Computed values

hybrid DFT (HSE06) run on MgCu₇S₅Se₃ in P3m1, trigonal, under biaxial strain of +1.5% in the (0001) plane finished: theoretical E_gap = 0.00 eV
PBEsol+DMFT run on Ta₃NbW₂C₃ in P3m1, trigonal, P3m1 chemical order, 25% hetero-pairs finished: theoretical E_gap = 0.00 eV
DFT (r2SCAN) run on SrS₃ in Aea2, orthorhombic, under biaxial strain of -1.2% in the (001) plane finished: theoretical E_gap = 1.38 eV
hybrid DFT (HSE06) run on Pb₂ZnSnTe₄ in P4/mmm, tetragonal, at 1 GPa finished: theoretical E_gap = 0.00 eV